Simulation summary

Compound; Case; Theory; d(N–N) at the TS (bond formed) [Å]; TS distance between the N and Ga atoms that become bonded [Å]; Transition-state interatomic distance of the N–N bond broken in the reaction [Å]; Lower bound on ν_imag at the transition state [cm⁻¹]
2×2 Ga adatom structure of clean GaN(000-1); "reaction N2H4(g) → NH2* + NH2* (dissociative adsorption; NH2 goes to the N rest atom and NH2 to the Ga adatom) at an adatom and the nearest rest atom (bare Ga and bare N), surface supercell of 1.05 nm²"; r2SCAN+rVV10; 2.23; 1.92; 2.06; 496